hydroxylated (101) surface of α-cristobalite SiO2, 4.9 OH nm⁻², all single silanols, reaction O-Mn(C5H5)* + N2H4 → O-Mn(NHNH2)* + CpH (co-reactant's ligand exchange; following O-H* + MnCp2 → O-Mn(C5H5)* + CpH; the grafted Mn is bonded to one O and one OH of the surface), surface cell area 1.63 nm²
functional: rev-vdW-DF2//r2SCAN+rVV10
remark: not checked against measurements; the reference surface isn't in its lowest form
E_ads of the unreacted molecule (negative = bound): -0.94 eV
reaction energy for the lowest-energy site found, between separated reactants and separated products: 0.78 eV

Si(100)-(2×1), with one H on each dimer atom, reaction Si-H* + Ta(OEt)5 → Si-Ta(OEt)4* + EtOH (ligand exchange on a hydrogen-ended surface), 1.18 nm² cell
functional: r2SCAN+rVV10
remark: not checked against measurements
binding energy of the reactant to the surface (negative if bound): -0.81 eV
ΔE_rxn (separated reactants → separated products): 0.46 eV
reaction energy ΔEr before product desorption, referenced to the separated reactants: -0.20 eV
gaseous product desorption energy: 0.66 eV